First-principles data

ordered Hf0.5Zr0.5O2 in P-1, #2, iron interstitial (Fe_i), ordered alloy; r2SCAN with HSE06 band edges (remark: a lower state may be missing); 0–0 transition energy for hole capture starting from charge state +1: 3.19 eV; dFC (hole capture, initial charge state +1): 1.50 eV; FWHM at 300 K of the luminescence from hole capture by a centre of charge +1: 0.74 eV